{"compound": "trigonal Ni2In3", "space_group": "P-3m1, #164", "system": "Sc_Ni defect, 16.7% Sc", "method": "r²SCAN", "DOS near EF (about ±0.4 eV) [states/eV per atom]": 0.410}